Calculated properties

hexagonal Hf$_2$Al$_3$C$_4$ (space group P6$_3$/mmc) | DFT (r2SCAN) | E$_{form}$: -0.62 eV/atom